Calculated properties

PET-OMat-S (machine-learned potential) run on monoclinic cesium aluminum oxide (Cs₃AlO₃) (space group P2₁/c, #14), sheared by +1.5% between the [100] and [010] axes finished: E_strained − E_unstrained = 0.108 meV per atom, τ = 0.100 GPa
DFT (r2SCAN) run on LiAlHf2O6 (space group P4/mmm) finished: calculated bandgap energy = 0.36 eV
SevenNet-l3i5 (machine-learned potential) run on rhombohedral lutetium indium gallium oxide (Lu₂InGaO₆) (space group R3, #146) (remark: without LO-TO splitting) finished: ω_max(Γ) = 604 cm-1
DFT (r2SCAN) run on monoclinic Hg₃S₂Se (space group Cm, #8) finished: calculated density = 7.544 g/cc, nearest-neighbor distance averaged over all atoms = 2.583 Å, lattice parameter a = 15.75 Å, b = 4.257 Å, unit-cell edge length c = 10.15 Å, ∠(a, c) of the conventional cell = 105.5 °
DFT-PBEsol run on cubic magnesium nitride (Mg₄N) (space group Pm3̄m, #221) finished: calculated density = 2.193 g/cc, nearest-neighbor distance averaged over all atoms = 2.373 Å, lattice parameter a = 4.383 Å, mean radius of the first coordination shell around the magnesium site = 2.797 Å
DFT-PBEsol run on orthorhombic hafnium zirconium titanium nitride (Hf₂ZrTi₂N₅) (space group Imm2, #44), biaxially strained by +3% in the (001) plane, cell otherwise fixed finished: calculated bandgap energy = 0.00 eV
DFT-PBE run on rhombohedral scandium bismuth indium oxide (ScBi₂InO₆) (space group R3̄, #148) finished: calculated bandgap energy = 2.73 eV
DFT (r2SCAN) run on rhombohedral titanium carbide (Ti₈C₅) (space group R3̄m, #166), under biaxial strain of +1.5% in the (0001) plane finished: lattice parameter a = 6.219 Å, unit-cell edge length c = 14.75 Å, calculated density = 4.468 g/cc, nearest-neighbor distance averaged over all atoms = 2.127 Å, minimum first-shell distance around C = 2.115 Å, maximum distance from C to its first-shell neighbors = 2.187 Å [experimental value: unstrained Ti8C5 (trigonal ordered, R-3m): a = 6.115, c = 14.9 Å]
DFT-PBE run on Zn3GeO4 (space group R3m) (remark: doubtful: it includes the strain energy of another functional's geometry) finished: ΔEf = -1.26 eV/atom
DFT-PBE run on tetragonal barium strontium hafnium oxide (BaSrHf₂O₆) (space group P4/mmm, #123), at 3 gigapascals (remark: doubtful) finished: hole effective mass (harmonic mean over directions) = 1.256 m0
PET-OMAD-S (machine-learned potential) run on tetragonal hafnium zirconium titanium oxide (HfZrTi₂O₈) (space group P4̄m2, #115), biaxially strained by -2.4% in the (110) plane, cell otherwise fixed finished: E_strained − E_unstrained = 18.63 meV per atom, mean in-plane stress (negative in compression) = -10.21 GPa
DFT (r2SCAN) run on MoGe2 (space group Pnma), +2.4% uniaxial strain along [100] finished: calculated bandgap energy = 0.00 eV [experimental value: unstrained MoGe2 (phase not stated): band gap = 0 eV (metallic, no gap)]